- Ba2Mo3O8 [C2/m, #12]: r2SCAN meta-GGA formation energy from the elements -2.41 eV per atom
- LaZr2Pd2 [I4/mmm, #139]: vdW-DF (remark: doubtful: it includes the strain energy of another functional's geometry) formation energy from the elements -0.48 eV per atom
- Al2Ga2BP5 [R3m, #160], R3m ordering, 0% unlike pairs: DFT (PBEsol) formation energy from the elements -0.31 eV per atom
- La3AsS3 [P21/m]: DFT (PBEsol) formation energy from the elements -1.97 eV per atom
- CaPtP [Pmc2_1, #26]: vdW-DF-cx (remark: doubtful: it includes the strain energy of another functional's geometry) formation energy from the elements -1.15 eV per atom
- VSn2S4Se2 [C2/m, #12]: rVV10 formation energy from the elements -0.50 eV per atom
- Ga4AlBN6 [R3, #146]: RPA@r²SCAN formation energy from the elements -0.76 eV per atom
- Nb4HgC2As [P-6m2, #187]: DFT (PBEsol) formation energy from the elements -0.61 eV per atom
- Ba2PtCuZn6 [Fm-3m, #225]: r2SCAN meta-GGA formation energy from the elements -0.29 eV per atom
- SnPtTe4 [C2/m]: rev-vdW-DF2 formation energy from the elements -0.24 eV per atom
- Cd3GeS3Te [Amm2]: OFR2 (remark: doubtful: it includes the strain energy of another functional's geometry) formation energy from the elements -0.48 eV per atom
- In3GaAl2Sb5P [Cm, #8]: LAK formation energy from the elements -0.31 eV per atom
- BaFePtO6 [P-31c, #163], FM: rSCAN (remark: doubtful: it includes the strain energy of another functional's geometry) formation energy from the elements -1.43 eV per atom
- SnSeS [P4/mbm, #127]: HSE06 hybrid DFT formation energy from the elements -0.16 eV per atom
- LaScPtFeZn4 [Amm2]: DFT (PBEsol) formation energy from the elements -0.33 eV per atom
- Rb2NbSeCl5 [I4mm, #107]: LAK (remark: doubtful: it includes the strain energy of another functional's geometry) formation energy from the elements -1.82 eV per atom
- HfTaSe3Te [Pm, #6]: optB88-vdW (remark: doubtful: it includes the strain energy of another functional's geometry) formation energy from the elements -0.93 eV per atom
- ordered Hf0.5Zr0.5C [P-6m2, #187]: DFT (PBEsol) formation energy from the elements -0.89 eV per atom
- SrSnS2 [Amm2, #38]: rVV10 formation energy from the elements -1.46 eV per atom
- KYIn2I6 [R3]: r2SCAN meta-GGA formation energy from the elements -1.34 eV per atom
- Si5Sn [Cmmm, #65]: DFT (PBEsol) formation energy from the elements 0.42 eV per atom
- Ca5Bi2O2 [P4/mmm, #123]: SevenNet-0 (machine-learned potential) formation energy from the elements -1.80 eV per atom
- Ba2SnTiO6 [P4/mmm, #123], initialized in the P4/mmm phase: r2SCAN meta-GGA formation energy from the elements -2.98 eV per atom
- GaAl4N2Sb3 [R3m, #160]: DFT (PBEsol) formation energy from the elements 0.03 eV per atom